gas-phase dissociation TaCl4(OMe)⁺ → TaCl4 + OCH3⁺ (rearranged); ωB97M-V//ωB97X-D3(BJ) (remark: not checked against measurements); reaction energy for dissociation at 0 K 1.33 eV
gas-phase reaction TiH2F2⁻ → TiH2F⁻ + F; ωB97M-V//ωB97X-D3(BJ) (remark: not checked against measurements); reaction energy for dissociation at 0 K 6.64 eV